Calculated properties

[SevenNet-0 (machine-learned potential)] yttrium scandium aluminum nitride YScAl₂N₄ (Cm) (remark: without LO-TO splitting): highest-frequency Γ mode without LO–TO splitting = 695 cm⁻¹
[EAM (force field)] Ta-Au-Cu compound Ta₆AuCu (Pm3̄) (remark: without LO-TO splitting): highest-frequency Γ mode without LO–TO splitting = 211 cm⁻¹